We ran r²SCAN+rVV10 on a C atom (in C2H6Ga; bonded to 3 H and Ga; one of 2 alike) of the adsorbed product of the step O-H* + GaMe3 → O-GaMe2* + CH4 on (101) face of alpha-cristobalite SiO2 carrying 4.9 hydroxyls per square nanometre as single silanols (adsorbed at a surface density of 0.61 × 10¹⁴ per cm²) (remark: the product may have lower forms) and found that its C-H bond distance is 1.09 Å, its C-Ga bond distance is 1.94 Å and its vertical distance above the highest heavy atom of the adsorbate-free surface is 1.7 Å.